Simulation summary

* monoclinic hafnia, beryllium at the hafnium position (Be_Hf), charge -1, spin 1/2, about C1 symmetry, nucleus: Hf with 7 O at 2.03 to 2.20 Å, 2.19 Å from the atom with the most spin: HSE06 (remark: this charge is never the stable one; the isotropic part lacks core polarization) ¹⁷⁷Hf principal hyperfine coupling constant (smallest in magnitude) -21.2 MHz, hafnium-177 hyperfine interaction tensor eigenvalue with the middle absolute value -22.7 MHz, largest-magnitude principal value of the ¹⁷⁷Hf hyperfine tensor -24.3 MHz
* Ti2AlN (space group No. 194), chlorine in an interstitial position (Cl_i), p(HCl) = p(H2) = 1 bar, assuming no compound formation: r2SCAN (remark: not checked against measurements) log₁₀ ceq (dissolved Cl atoms per host atom, T = 100 °C) -45.3, log₁₀ ceq (dissolved Cl atoms per host atom, T = 400 °C) -27.7, log₁₀ ceq (dissolved Cl atoms per host atom, T = 800 °C) -19.4
* an O vacancy near the interface of Hf0.5Zr0.5O2/SiO2 on Si(001), 2.7 Å into the amorphous Hf0.5Zr0.5O2 from interface 2, the first interface of SiO2 with Hf0.5Zr0.5O2, at a site bonded to 1 Hf + 2 Zr: HSE06 (remark: one site in one model; includes a wider rearrangement of the stack; not converged with the cell's size; a lower structure may be missing; this method missed its lab check) effective electron correlation energy, U_eff, of the defect in charge state +1 -0.25 eV
* β-Si3N4(0001) with 6.0 Si-H and 6.0 NH per nm², recoil ejection of SiH from the surface, kick along the outward normal to the group SiH as a whole, which has 3 Si-N bonds to the surface and whose Si lies 1.16 Å below the highest atom, 1.50 nm² cell at 0 K, one trajectory after a recoil of 19.9 eV, the departing fragment being the kicked atoms with any ligands that hung on them, less any that have broken away: r2SCAN molecular dynamics (remark: may be off, as the trajectory didn't conserve energy well) KE_⊥ of the departing fragment at 4.74 fs 17.46 eV, KE_⊥ of the departing fragment at 9.6 fs 13.16 eV, KE_⊥ of the departing fragment at 15.49 fs 8.66 eV, KE_⊥ of the departing fragment at 23.19 fs 4.83 eV, KE_⊥ of the departing fragment at 34.41 fs 1.48 eV, KE_⊥ of the departing fragment at 196.7 fs 0.44 eV